First-principles data

- cubic BAs (F-43m), Ca on B's site, with the pure elements as reservoirs: rev-vdW-DF2 with HSE06 band edges (remark: not converged with the cell's size; not checked against measurements) formation energy with the Fermi level at midgap 4.18 eV, lowest-formation-energy charge state at midgap -1 e